Formula, Space group, System, Theory, Computed energy of the lowest unoccupied state relative to the highest occupied state [eV]
Cd6Se5Te, R3, "neutral Te interstitial (Te_i), simulation box of 24 atoms", r2SCAN, 0.139
SnSi3, R3m, "Ga replacing Sn (Ga_Sn), 1 of 7 replaced", LDA, 0.000
Bi2Ru2O7 (bismuth ruthenate), I4_1/amd, "neutral interstitial H (H_i), simulation box of 44 atoms", r2SCAN, 0.000
Al3Ga2In3N8, P3m1, "Si replacing Ga (Si_Ga) (site 2 of 2), 1 of 6 replaced", LDA, 0.000
AlGa4InP6, R3, "Pb replacing Ga (Pb_Ga) (site 1 of 2), 1 of 8 replaced", optB88-vdW, 0.000
WTiN2, Pmm2, "neutral Ti antisite on the W site (Ti_W), simulation box of 32 atoms", PBEsol, 0.000
Ge2BiSbTe5, R3m, -, WC, 0.180
SnTiS4, P-3m1, "In substituting for Ti, 1 in 4", HSEsol, 0.000
BiSb3Se2Te4, Cm, "neutral Bi antisite on the Se site (Bi_Se) (6-fold site), simulation box of 30 atoms", PBEsol0, 0.000
Ga2InSb3, I-4m2, "Al replacing In (Al_In), 1 of 5 replaced", PBE+D3(BJ), 0.000
GeBiSbSe4, -, sheet, PBEsol, 0.000
W4Se7Te, Cm, "neutral W vacancy (V_W) (site 4 of 4), simulation box of 24 atoms", vdW-DF-cx, 0.000